DFT results

formula	symmetry	theory	result	measured
Sn3GeTe4	R3m	DFT (r2SCAN)	mean electronic permittivity 39.40; mean static permittivity 170.6; mean polar phonon 15 meV; mean phonon 11 meV	-
HfS3	P21/m	DFT (r2SCAN)	mean electronic permittivity 6.80; mean static permittivity 9.9; mean polar phonon 34 meV; mean phonon 29 meV	-
Ba₂BiCa₂OP	No. 107	r2SCAN+rVV10 and r2SCAN	mean electronic permittivity 8.16	-
BaGaSb	No. 156	r2SCAN+rVV10 and r2SCAN	mean electronic permittivity 20.23	-
NbO₅V	No. 62	DFT (r2SCAN)	mean electronic permittivity 4.83	-
BaYAlS4	P21/m	r2SCAN+rVV10 and r2SCAN	mean electronic permittivity 5.04	-
Bi₂Ga₄O₉	No. 55	DFT (r2SCAN)	mean electronic permittivity 4.30	-
Ag₃F₈P	No. 21	r2SCAN+rVV10 and r2SCAN	mean electronic permittivity 2.51	-
Cu₂O	No. 141	DFT (r2SCAN)	mean electronic permittivity 14.07	Cu2O (Pn-3m): electronic permittivity = 6.46
Al₆CrO₁₆Sr₄	No. 119	DFT (r2SCAN)	mean electronic permittivity 2.64	-
Sr3SiO	Imma	r2SCAN+rVV10 and r2SCAN	mean electronic permittivity 12.30	-
Cu₂HgS₂Se₂Si	No. 5	DFT (r2SCAN)	mean electronic permittivity 9.63	-
H₆InNO₆P₂	No. 186	r2SCAN+rVV10 and r2SCAN	mean electronic permittivity 2.57	-
BaSrSnO4	Cmcm	DFT (r2SCAN)	mean electronic permittivity 3.83	-
CdCu₂Se₃SiTe	No. 8	DFT (r2SCAN)	mean electronic permittivity 9.11	-
CLiNaO₃	No. 189	DFT (r2SCAN)	mean electronic permittivity 2.24	-